First-principles data

At the DFT-HSE06 level, the (11-20) facet of NiSrTeO6 (No. 149) (slab thickness = 5.0 Å) shows an ionization potential of 8.22 eV.
At the MS1 level, the (001) facet of VCsS2 (No. 15) (slab thickness = 10.3 Å) (remark: doubtful: it includes the strain energy of another functional's geometry) shows a surface energy of 0.52 J/m².
According to DFT-HSE06, Hf_Nb in wolframite-type NbScO4 (1 out of 4) (remark: doubtful: it includes the strain energy of another functional's geometry) has a substitution energy of 1.30 eV.
At the DFT (LDA) level, MoTa3 (No. 129) shows a density of states within about 0.2 eV of the Fermi level of 1.083 states/eV per atom.